Simulation summary

mBJ predicts that BiGaO3 (I4/mcm) has an effective mass of electrons of 0.32 mₑ. r2SCAN meta-GGA predicts that trigonal lithium hexafluorostannate (Li2SnF6) (P-31m, No. 162) (-0.5% uniaxial strain along [11-20]) has an effective mass of electrons of 0.79 mₑ. r2SCAN+SOC predicts that YB3O6 (Ibam) (+1.2% biaxial strain in the (100) plane) has an effective mass of electrons of 1.03 mₑ. GLLB-SC predicts that Cd3Be3S5Se (P3m1) (+1% uniaxial strain along [0001]) has an effective mass of electrons of 0.28 mₑ. In experiments on GaP (F-43m), the electron mass is 0.25 m_e (n-type, cyclotron mass, B along [100], pulsed-field cyclotron resonance). revPBE gives zinc-blende GaP (F-43m) an effective mass of electrons of 0.10 mₑ. DFT (PBE) predicts that HfSiO4 (P2) (-0.75% uniaxial strain along [010]) has an effective mass of electrons of 0.58 mₑ. DFT (PBEsol) predicts that orthorhombic ZrMg2O4 (Imma, No. 74) (+1% uniaxial strain along [010]) has an effective mass of electrons of 1.20 mₑ. DFT (PBE) predicts that orthorhombic lutetium orthoniobate (LuNbO4) (Cmmm, No. 65) has an effective mass of electrons of 0.88 mₑ.